First-principles data

CdIn$_2$SiAs$_4$ (I-42m, tetragonal)
functional: ensemble Monte Carlo (on r2SCAN's valleys corrected by HSE06)
transient electron drift velocity averaged over the initial 50 nm at 100 kV/cm: 5.97 10⁷ cm/s
electron drift velocity at 100 kV/cm: 0.61 10⁷ cm/s

SiPN$_3$ (Cc, monoclinic), temperature: 300
functional: r2SCAN
lattice thermal conductivity along the most conductive direction at room temperature (BTE, r2SCAN): 119.85 W/mK
κ$_L$ (avg., isotopically pure, 300 K, r2SCAN-BTE): 110.42 W/mK
fractional four-phonon contribution to the inverse lifetime of heat-carrying phonons at room temperature from Boltzmann transport theory at the r2SCAN level: 4.0 %
phonon mean-free-path at a normalised accumulated thermal conductivity of 0.5 at room temperature (Peierls–Boltzmann equation, r²SCAN): 290.9 nm
BTE-calculated LTC along the a axis at room temperature using r2SCAN: 101.99 W/mK
lattice thermal cond. κ$_{latt}$ ∥ b (T = 300 K, r2SCAN, Boltzmann eq.): 107.16 W/mK

Ba$_2$PbO$_3$ (barium lead oxide) (P2$_1$/c, monoclinic), wavelength: 355, thickness: 2000, diameter: 50, bias: 3, gap: HSE06, bands: semilocal, electron mobility: 6, hole mobility: 1
functional: HSE06, with r2SCAN's spin-orbit correction
remark: with an input set by hand
calculated energy gap of the photodiode's absorbing layer: 3.40 eV

CuGaSnSe$_4$ (copper gallium tin selenide) (I-4, tetragonal)
functional: r2SCAN
mass density: 5.36 g/cc
decomposition energy (negative if stable): 7 meV per atom
cohesion energy: 3.38 eV/atom
observed: CuGaSnSe4 (tetragonal): density 5.42 g/cm³ (calculated from X-ray cell)

Sc-Ni-In compound ScNi$_4$In (F-43m, cubic)
functional: r2SCAN
G-modulus: 71 GPa
elastic modulus: 185 GPa

TlYTe$_4$ (thallium yttrium telluride) (P4/nbm, tetragonal)
functional: r2SCAN
G-modulus: 18 GPa
elastic modulus: 46 GPa

LaRh$_2$B$_2$C (I4/mmm, tetragonal)
functional: r2SCAN
heat of formation: -0.65 eV/atom

SrY2O4 (Cmcm), temperature: 300, mass of: Y, mass: 300.0
functional: Boltzmann equation in r2SCAN, with Y's mass set to 300
Tr(κ$_{ph}$)/3 at room temperature from the phonon Boltzmann equation at the r2SCAN level, with one atomic species assigned a different mass: 6.42 W/mK
maximum directional κ$_L$ at room temperature from the r2SCAN phonon Boltzmann transport equation with one element's mass modified: 9.58 W/mK
minimum over directions of the lattice thermal conductivity κ$_l$ at room temperature from r2SCAN Boltzmann transport with mass substitution on one element: 4.51 W/mK
ratio of κ$_{ph}$ along the most conductive direction to that along the least conductive at room temperature with one element assigned a different mass (Boltzmann transport, r²SCAN meta-GGA): 2.12
isotopically pure average lattice thermal conductivity at room temperature (r2SCAN, BTE, one element's mass changed): 6.43 W/mK
mean relative phonon linewidth at room temperature (BTE, r2SCAN, one element's mass changed): 2.07 %

MgZn$_3$O$_4$ (magnesium zinc oxide) (Cm, monoclinic)
functional: r2SCAN
B$_0$: 143 GPa

rock-salt mercury polonide, (111) facet
functional: r2SCAN
remark: perhaps lowered by a distortion
specific surface energy: 0.23 J m⁻²

Sr$_4$MnTi$_3$O$_{12}$ (strontium manganese titanium oxide) (Im-3m, cubic)
functional: r2SCAN+U
mean atomic volume: 11.7 Å³/atom

Rb$_3$Mo$_2$Br$_9$ (rubidium molybdenum bromide) (P6$_3$/mmc, hexagonal)
functional: r2SCAN+U+rVV10
calculated Kane energy parameter of the lowest vertical band-to-band transition: 0.00 eV
calculated blueshift of the optical absorption onset from the electronic band gap: 0.31 eV

Ti6C2N (P42/mnm)
functional: r2SCAN
mass density: 4.68 g/cc
decomposition energy (negative if stable): 4 meV per atom
cohesion energy: 6.33 eV/atom
electronic DOS g(E$_F$): 0.57 per eV per atom

elpasolite K$_2$NaScF$_6$ (Fm-3m, cubic)
functional: HSE06 with independent particles, at long wavelengths
zero-frequency IPA birefringence from the HSE06 band structure: 0.000
zero-frequency refractive index n(0) from HSE06 bands in the IPA: 1.41

Pd$_5$CdSb (palladium cadmium antimonide) (P4/mmm, tetragonal)
functional: Ziman's formula (on r2SCAN's electron-phonon coupling, with PBEsol's spin-orbit correction)
r2SCAN phonon-limited temperature coefficient of resistivity α at room temperature with any correction for spin-orbit coupling: 0.349 % per K

Co-Cu-Al compound CoCu$_3$Al$_4$ (P4/mmm, tetragonal)
functional: r2SCAN
mass density: 5.93 g/cc
decomposition energy (negative if stable): 21 meV per atom
cohesion energy: 4.15 eV/atom
electronic DOS g(E$_F$): 0.16 per eV per atom

Mg(ClO4)2 (P21/c)
functional: DD-RSH-CAM
calculated E$_g$: 11.46 eV

CuAu-I GaAlAs$_2$, bands: hse06, direction: fastest, kelvin: 300, field: 100, length: 50
functional: ensemble Monte Carlo (on r2SCAN's valleys corrected by HSE06)
electron v$_d$,max: 1.33 10⁷ cm/s
electric field to reach 90% of the maximum electron drift velocity: 12 kV/cm
drop in electron drift velocity from its peak to its value at twice the peak field: 12 %
electron drift velocity at 100 kV/cm: 0.98 10⁷ cm/s
average energy per electron in an electric field of 100 kV/cm: 0.401 eV
transient electron drift velocity averaged over the initial 50 nm at 100 kV/cm: 1.94 10⁷ cm/s

InZr$_4$N$_3$ (indium zirconium nitride) (P6$_3$/mmc, hexagonal)
functional: r2SCAN
minimum over directions of the phonon-limited resistivity ρ at room temperature (r2SCAN, with SOC correction if any): 60.95 μΩ-cm

Hf2CdN (P63/mmc)
functional: Ziman's formula (on r2SCAN's electron-phonon coupling, with PBEsol's spin-orbit correction)
r2SCAN phonon-limited temperature coefficient of resistivity α at room temperature with any correction for spin-orbit coupling: 0.379 % per K

Sr4Al6O12Te (I-43m)
functional: r2SCAN
calculated E$_g$: 3.28 eV

CaNdYBeO5 (Pna21), temperature: 300
functional: HSE06
BTE-calculated κ$_{latt}$ in the direction of easiest heat flow at room temperature (DFT-HSE06): 3.91 W/mK
direction-averaged LTC in the isotopically pure limit at room temperature (phonon BTE at the HSE06 level): 3.64 W/mK
relative weight of the four-phonon channel in the scattering of phonons that carry heat, from HSE06-based Boltzmann transport at room temperature: 4.7 %
phonon mean-free-path at a normalised accumulated thermal conductivity of 0.5 at room temperature (Peierls–Boltzmann equation, HSE06): 30.8 nm
lattice thermal conductivity along the a axis at room temperature from the Boltzmann transport equation with HSE06: 3.76 W/mK
lattice thermal conductivity along the b axis at room temperature from the Boltzmann transport equation with HSE06: 3.15 W/mK

RbAu(SO4)2 (P-1)
functional: BSE on r2SCAN
linear dichroism in S K-edge XAS: 0.97 Mb
BSE depth of the lowest-energy S K-edge XAS peak below the CBM: -2.2 eV

Nb$_2$SbS$_{10}$ (P2$_1$2$_1$2, orthorhombic)
functional: HSE06
assured HSE06 hole DOS effective mass: 6.04 m0
average in-plane hole effective mass (HSE06): 2.75 m0